formula	space group	system	theory	result
LiNaS₃ScSeY	R3m	-	r2SCAN with the gap of HSE06, with independent particles	film's extinction coefficient k at 193 nm 1.14; film's refractive index n at 193 nm 2.21
CdO₇Pt₃	R3̄	-	DFT-r2SCAN	density 9.09 g/cm³; energy above competing phases 75 meV/atom; cohesive energy 4.16 eV/atom
Rh4ZnAl3	Im-3m	spin-orbit: if heavy	DFT-r2SCAN	resistivity at 300 K of a square wire 8 nm wide in r2SCAN, with any correction for spin-orbit coupling 32.7 μΩ cm; thermal conductivity of the electrons at 300 K 194 W/(m K)
InMoS3	P312	-	DFT-HSE06	calculated band gap 1.26 eV